DFT (r2SCAN) gives ordered Na0.25Li0.75N (No. 65) (no spin) a density of 2.22 g/cm³, a cohesive energy of 3.42 eV/atom and a states at Fermi level of 0.19 per eV per atom.
DFT-PBE gives tungsten disulphide (No. 160) a density of 6.26 g/cm³, an energy above competing phases of -833 meV/atom and a cohesive energy of 5.67 eV/atom. When WS2 (P63/mmc) is measured, the cohesive energy is 5.71 eV per atom (heats of formation). When WS2 (tungstenite, P63/mmc) is measured, the density is 7.75 g/cm³.
r²SCAN+U predicts that MnCoY2O6 (No. 14) has a density of 5.86 g/cm³ and an energy above competing phases of -26 meV/atom.
DFT (r2SCAN) gives lanthanum aluminum oxide (No. 140) a density of 6.52 g/cm³, an energy above competing phases of -70 meV/atom and a cohesive energy of 6.83 eV/atom. In experiments on LaAlO3 (pseudocubic perovskite, R-3c), the density is 6.51 g/cm³ (single crystal, 298 K).
DFT (r2SCAN) gives molybdenum dinitride (No. 227) a density of 2.70 g/cm³ and a cohesive energy of 5.17 eV/atom.
DFT-PBE predicts that TlKF4 (No. 88) has a density of 5.06 g/cm³, an energy above competing phases of 40 meV/atom and a cohesive energy of 3.40 eV/atom. When TlKF4 (P31) is measured, the density is 5.65 g/cm³ (measured density).
r²SCAN+U predicts that V4Mn3Cs4O15 (No. 146) has a density of 3.82 g/cm³ and an energy above competing phases of 28 meV/atom.
r²SCAN+rVV10 gives PdCsCl3 (No. 194) a density of 4.26 g/cm³, an energy above competing phases of 35 meV/atom and a cohesive energy of 3.23 eV/atom.
DFT (r2SCAN) gives GaCoLa2O6 (No. 148) a density of 7.35 g/cm³ and a cohesive energy of 6.01 eV/atom.
r²SCAN+rVV10 gives LiNa2Sb (No. 129) a density of 3.20 g/cm³, an energy above competing phases of 15 meV/atom and a cohesive energy of 2.28 eV/atom.
DFT (r2SCAN) gives CuSrSF (No. 63) a density of 4.19 g/cm³, an energy above competing phases of 88 meV/atom and a cohesive energy of 4.60 eV/atom.
r²SCAN+D4 gives N3S4Br3 (No. 63) a density of 2.67 g/cm³ and an energy above competing phases of 347 meV/atom.
DFT (r2SCAN) gives thallium tetrafluoroaluminate (No. 140) a density of 6.19 g/cm³, an energy above competing phases of -22 meV/atom and a cohesive energy of 4.79 eV/atom. Experiment gives TlAlF4 (tetragonal, P4/mmm) a density of 6.09 g/cm³.
DFT-PBE gives GaFe2Sc (No. 225) a density of 6.82 g/cm³, an energy above competing phases of 211 meV/atom, a cohesive energy of 4.27 eV/atom and a states at Fermi level of 1.41 per eV per atom.
hybrid DFT (HSE06) predicts that ReMnSm2O6 (No. 14) has a density of 8.53 g/cm³ and an energy above competing phases of 33 meV/atom.
r²SCAN+rVV10 gives Be4LaNaN4 (No. 140) a density of 3.76 g/cm³, an energy above competing phases of -8 meV/atom and a cohesive energy of 5.20 eV/atom.